r2SCAN+rVV10 gives ZnEt2 adsorbed on fluorinated rutile SnO2(110), with 4.7 terminal F and 4.7 bridging F per nm² (molecular adsorbate, areal density 0.78 nm⁻²) (remark: the gap nearly closes, so it's sensitive to the cell and method; at best metastable, as a reacted form is lower in r2SCAN+rVV10) an adsorption energy contribution from nonlocal vdW correlation of -0.36 eV.